First-principles data

HSE06 predicts that a vacancy of Te beside a vacancy of Te across the layer in free-standing monolayer 2H-MoTe2 (remark: not checked against measurements) has a binding energy of the complex (neutral pair from neutral constituents, positive if bound) of 0.88 eV.

r²SCAN+rVV10 gives substitutional Ti on the W site next to Se vacancy in freestanding 2H-WSe2 monolayer (remark: not checked against measurements) a binding energy of the complex (neutral pair from neutral constituents, positive if bound) of 0.11 eV.